Calculated properties

cadmium chloride, two-dimensional crystal | PBE0@PBE | ionization potential (IP) 9.3 eV
MgI2, sheet | rSCAN | ionization potential (IP) 6.8 eV
ordered Cd₀.₅Mg₀.₅Cl₂, two-dimensional crystal, under an in-plane biaxial strain of +1.6% | RPBE | ionization potential (IP) 8.1 eV
Sb4S3SeTe2, sheet, +4% uniaxial strain along a shortest lattice vector | PW91 (remark: doubtful) | ionization potential (IP) 5.4 eV
ordered Sn₀.₅Ge₀.₅F₄, two-dimensional crystal | DFT (PBE) | ionization potential (IP) 10.7 eV
Ge₂MoCrTe₆, two-dimensional crystal | DFT (PBEsol) | ionization potential (IP) 5.0 eV
GeSb₂Se₂Te₂, two-dimensional crystal | HSEsol (remark: doubtful) | ionization potential (IP) 4.6 eV
HfPtS4, sheet, +1% biaxial strain in its plane | RPBE | ionization potential (IP) 6.2 eV
Bi3InTe6, sheet | DFT (PBEsol) (remark: doubtful) | ionization potential (IP) 5.4 eV
ordered Sn₀.₂₅Ge₀.₇₅Se, two-dimensional crystal | rSCAN (remark: doubtful: it relaxed to a cell whose proportions differ from the given one's by over 8%) | ionization potential (IP) 4.9 eV
Sb2Te3, sheet | DFT (r2SCAN) | ionization potential (IP) 5.1 eV
InTe, sheet, on the lattice of InSe | PBE+D4 | ionization potential (IP) 4.4 eV
Sn2SSe, sheet, on the lattice of Ge2SSe | DFT (LDA) | ionization potential (IP) 4.3 eV
Bi₃AsSeSTe₄, two-dimensional crystal | DFT (LDA) (remark: doubtful) | ionization potential (IP) 5.3 eV
Pt3SeS5, sheet, +1.5% biaxial strain in its plane | DFT (PBEsol) (remark: doubtful) | ionization potential (IP) 6.3 eV
vanadium(III) oxychloride, two-dimensional crystal, under an in-plane biaxial strain of -2% | DFT (r2SCAN) | ionization potential (IP) 5.7 eV
ordered Sb₂Se₂.₅S₀.₅, two-dimensional crystal | DFT (PBE) | ionization potential (IP) 5.7 eV
SnSSe, two-dimensional crystal | HSE06@PBE | ionization potential (IP) 6.6 eV
Sn₂PtS₄Se₂, two-dimensional crystal, under an in-plane biaxial strain of -0.8% | DFT (PBEsol) | ionization potential (IP) 6.1 eV
Hf₂ZrTi₂S₁₀, two-dimensional crystal, uniaxially strained in-plane by -1%, normal to a shortest lattice vector | DFT (PBEsol) | ionization potential (IP) 6.0 eV
LiBiBr4, sheet, +0.5% biaxial strain in its plane | DFT (LDA) | ionization potential (IP) 7.4 eV
thallium gallium telluride, two-dimensional crystal | DFT (PBEsol) (remark: doubtful) | ionization potential (IP) 5.2 eV
In₅GaSe₆, two-dimensional crystal, under an in-plane biaxial strain of +1% | DFT (PBEsol) (remark: doubtful) | ionization potential (IP) 5.9 eV
SnSb₂Te₄, two-dimensional crystal | PBE+SOC | ionization potential (IP) 4.7 eV